DFT results

Within PBEsol on HSE06 geometries, H in an interstitial position (H_{i}) in diamond-cubic Ge (at the measured lattice, charge 0, spin 1/2, about D3d symmetry, nucleus: Ge with 1 H at 1.68 Å and 3 Ge at 2.41 to 2.42 Å, with the most spin, mean of 2 alike) (remark: this charge is never the stable one; probably depends on the cell's size; the isotropic part lacks core polarization) is found to have an isotropic hyperfine coupling A_iso of the ⁷³Ge nucleus of -26.2 MHz and an anisotropic ⁷³Ge hyperfine coupling constant b (A∥ = a + 2b) of -3.03 MHz.